{"compound": "reaction MoH2Cp2* → MoH2(cyclo[CCHCHCHCH])(Cp)* + H* on Mo(110) precovered with 4.6 H per nm²", "system": "supercell area of 1.75 nm²", "method": "r2SCAN+rVV10//rev-vdW-DF2", "remark": "the same calculation in rev-vdW-DF2 missed its lab check on clean surfaces' barriers; an adsorbate's ring lies on the surface, and has nearly left its metal", "activation barrier from the adsorbed reactant [eV]": 0.93}